Computed values

crystal & space group & case & functional & remark & result & lab value \\
\hline
tetragonal lanthanum vanadium sulfide LaVS4 & I4_1/a & - & optPBE-vdW & - & lowest optical phonon at the zone centre (negative if imaginary) 44.04 cm⁻¹ & - \\
cubic nickel fluoride NiF2 & Pa-3 & in the unit cell of PdF2 & GW (G0W0@HSE06) & - & computed band gap 7.27 eV & unstrained NiF2 (P42/mnm): band gap 9.0 eV \\
Zr5PtFe4 & P4/mmm & spins ferromagnetic & LDA & - & net moment 0.00 μB/atom & - \\
tetragonal palladium indium mercury selenide Pd10InHgSe2 & I4/mmm & (001) in-plane biaxial strain of -1% & PBEsol & - & volume 16.0 Å³/atom & - \\
V2Se3 & R-3c & - & HSE03 & - & computed band gap 0.00 eV & - \\
orthorhombic PbHg4S3Se2 & Imm2 & - & HSE06 & - & energy of formation -0.27 eV/atom & - \\
tetragonal MnFe11Pt4Pd2Ni2 & I4mm & - & PET-OMat-S (machine-learned potential) & - & volume 13.0 Å³/atom & - \\
tetragonal Co4Fe3Ni intermetallic & P-4m2 & pressure: 3 GPa & LDA & doubtful & volume 9.8 Å³/atom & - \\